Computed values

Q: What does r2SCAN-D4 give for [Ni(ZrF6)(pyrazine)2]_n (ε = +1%)?
A: The binding energy of xenon is 32.7 kJ mol⁻¹.